Calculated properties

With r2SCAN+rVV10, we obtain for the band of the rock of CH3 bonded to C (mixed with the C-C stretch of CH3 bonded to C; the higher in wavenumber of 2 such; 2 modes per cell) at the reacting site after the step O-H* + O-Hf(NEtMe)3* → (O)2Hf(NEtMe)2* + HNEtMe (earlier: Hf(NEtMe)4 binds at O-H and loses NEtMe as HNEtMe) on amorphous SiO2 with a surface OH density of 4.1 nm⁻² (computational cell 1.5 nm² in area) (remark: one small patch, and a learned potential made the glass; the product may have lower forms) a relative contribution of the named vibration to the band of 33 %.
With r2SCAN+rVV10, we obtain for the band of the skeletal bend at CH2 bonded to C and N (one mode per cell) at the reacting site after the step Hf(NEtMe)4 → Hf(NEtMe)3* + NEtMe* on p(2×2) asymmetric-dimer phase of bare Si(100) (computational cell 1.2 nm² in area) (remark: the product may have lower forms) a relative contribution of the named vibration to the band of 20 %.
Calculations on the band of the antisymmetric deformation of CH3 bonded to C (mixed with the umbrella of CH3 bonded to O; antisymmetric deformation of CH3 bonded to O; 5 modes per cell) at the reacting site after the step N-H* + Hf(MeCp)2Me(OMe) → N-Hf(MeCp)2(OMe)* + CH4 on β-Si3N4(0001) with 6.0 NH2 and 6.0 NH per nm² (1.5 nm² cell) with r2SCAN+rVV10 (remark: the product may have lower forms) yield a relative contribution of the named vibration to the band of 53 %.
With r2SCAN+rVV10, we obtain for the band of the bend of OH bonded to two Al (mixed with the Al-O stretch of OH bonded to two Al; the 5th highest in wavenumber of 5 such; 2 modes per cell) at the reacting site after the step O-H* + MoCl5 → O-MoCl4* + HCl on hydroxylated α-Al2O3(0001) slab bearing 15.3 bridging OH per square nanometer of surface (computational cell 1.4 nm² in area) (remark: the product may have lower forms; less sure, as it couples to atoms that were held) a relative contribution of the named vibration to the band of 50 %.